First-principles data

UMgPd6 (P4/mmm)
functional: DFT (r2SCAN)
heat of formation: -0.6 eV/atom

Hf3Zn11 (Immm)
functional: DFT (r2SCAN)
heat of formation: -0.2 eV/atom

Zn2Si2SbAs3 (C2)
functional: DFT (r2SCAN)
heat of formation: -0.2 eV/atom

CuIn2AsTe2 (Cc)
functional: r2SCAN+rVV10
heat of formation: -0.3 eV/atom

Rb2TeSe4 (C2/m)
functional: r2SCAN+rVV10
heat of formation: -0.7 eV/atom

ScTe5 (Cmcm)
functional: DFT (r2SCAN)
heat of formation: -0.5 eV/atom

Ba11Sr4LaO16 (I4/mmm)
functional: r2SCAN0
heat of formation: -2.8 eV/atom

NaInTe2 (I4/mcm)
functional: DFT (r2SCAN)
heat of formation: -0.7 eV/atom